1. silicon (100)-(2×1) with a single hydrogen on each dimer atom, etch step (*O)(*Si)(*SiH)SiF + HF(g) → (*O)(*Si)SiF2 + *SiH2 (HF breaking the Si-Si dimer bond; O inserted in one of its back bonds), 1.18 nm² supercell: rev-vdW-DF2//r2SCAN+rVV10 (remark: not checked against measurements) adsorption energy before reaction (negative if bound) -0.32 eV, reaction energy (from the separated reactants to the product) -1.74 eV
2. α-cristobalite SiO2(101) with 4.9 single silanols per nm², reaction O-AlCl2* + NH3 → O-AlCl(NH2)* + HCl (co-reactant's ligand exchange; following O-H* + AlCl3 → O-AlCl2* + HCl; the grafted Al is bonded to one O and one OH of the surface), 1.63 nm² cell: ωB97M-V//r2SCAN+rVV10 (remark: not checked against measurements) adsorption energy before reaction (negative if bound) -0.93 eV, reaction energy (from the separated reactants to the separated products) 0.75 eV
3. otherwise H-passivated Si(001)-2×1 surface, reaction Si3H8(g) → Si2H5* + SiH3* (dissociative adsorption) at the two atoms of one dimer (bare Ge and bare Ge), 2.36 nm² supercell: r2SCAN+rVV10 (remark: not checked against measurements) adsorption energy before reaction (negative if bound) -0.57 eV, reaction energy (from the separated reactants to the product) -2.31 eV
4. Mo(110) surface, no adsorbates or surface termination groups, reaction aniline → NHPh* + H* (dissociative adsorption), 1.12 nm² supercell: RPBE//r2SCAN+rVV10 (remark: not checked against measurements) adsorption energy before reaction (negative if bound) -1.28 eV, reaction energy (from the separated reactants to the product) -1.29 eV, reaction energy (from the separated reactants to the product, at the best site found) -1.67 eV